According to PBE+U, Cr2NiRb4O6 [No. 12] has a magnetization M of 0.00 μB/atom.
According to r²SCAN, spinel Cr2CuS4 has a density of electronic states g(E) within roughly 0.4 eV on either side of the Fermi level of 0.344 states/eV per atom, a spin polarisation in the vicinity of the Fermi level of 68.69 % and a largest on-site spin moment of 2.953 Bohr magnetons.
According to PBE, MgSr2BaGe2O8 [No. 164] (biaxially strained by -3% in the (0001) plane) has a mean biaxial stress (tension positive) of -6.558 GPa.
According to LDA, HfNbO4 [No. 65] has a density of electronic states g(E) within roughly 0.2 eV on either side of the Fermi level of 0.499 states/eV per atom.